First-principles data

Fe3Pd4 intermetallic in I4/mmm, no. 139 was studied in r2SCAN, where its net moment equals 1.55 μB/atom.
scandium silver germanide (ScAgGe) in P-62m, no. 189 was studied in r2SCAN, where its net moment equals 0.00 μB/atom.
Within r2SCAN, MnNi7 in Fm-3m is found to have a net moment of 1.07 μB/atom.
Within r2SCAN, CsPO3 in P21/c, no. 14 is found to have a net moment of 0.00 μB/atom.